Simulation summary

compound, system, functional, remark, "Gibbs energy of the sixth intermediate relative to the separated reactants (with the bond whole and a new group other than water on the metal after the oxidant has split, 25 °C) [kJ/mol]", "Gibbs energy of the seventh transition state relative to the separated reactants (Cd-O forms and Cd-Te breaks, 25 °C) [kJ/mol]", "relative Gibbs energy of the post-reaction complex (25 °C, separated reactants as zero) [kJ mol⁻¹]"
oxidation of the Cd–Te bond in the CdTe cluster model Cd(OH)(H2O)2-TeH by H2O2 in aqueous solution, "extra explicit H2O: 3, etchant: 1 mol/L, reaction type: multistep oxidation", PBE0-D3(BJ)/SMD//B3LYP-D4, this method missed its lab check; a structure keeps a stray imaginary mode; includes the metal's uptake of water; the metal may hold too few waters, -186.3, -150.9, -164.4